Computed values

When θ-CuAl₂ with Mo substituted on Cu sites at the (112)[11̄0] symmetric tilt grain boundary (segregation site: most compressed Cu, boundary area per solute atom = 0.83 nm²) is calculated with r²SCAN (remark: not checked against measurements), the ΔE_seg from a substitutional site in bulk CuAl₂ (negative = attractive) is -0.68 eV.